Calculated properties

Task: estimate the HISS result for a regular Si-Si bond near the SiO2/strained-Si0.75Ge0.25(001) interface (lattice-matched in plane to Si) (located in Si0.75Ge0.25, interface 1 at a distance of 1.5 Å) (remark: one site in one model; shallow levels aren't counted).
Answer: stable charge state q for EF anywhere in the Si0.75Ge0.25 band gap 0.00 e